Calculated properties

compound  symmetry  theory  result
Rb₂AgAs(1 0 0) surface  Cmcm  r2SCAN+rVV10  surface energy γ 0.33 J/m²
Y₃AlN₂  P6₃/mmc  r2SCAN  rigidity modulus 74 GPa; Young's modulus E 181 GPa